According to SG4, Si_{Al} in Al2Sc6CO in Fm-3m (1 in 8) has a density of states within about 0.4 eV of the Fermi level of 0.477 states/eV per atom.

According to HSE06 hybrid DFT, V_{Ag}× (site 3 of 3) in Ag3MgCa4 in P4/mmm (32-atom cell) has a density of states within about 0.4 eV of the Fermi level of 0.631 states/eV per atom.

At the r2SCAN+rVV10 level, V_{Ti}× in AlNi2Ti in P63/mmc (32-atom cell) shows a density of states within about 0.4 eV of the Fermi level of 0.683 states/eV per atom.

At the GGA-PBEsol level, N_{i}× in Ir7V in Fm-3m (32-atom cell) shows a density of states within about 0.4 eV of the Fermi level of 0.756 states/eV per atom.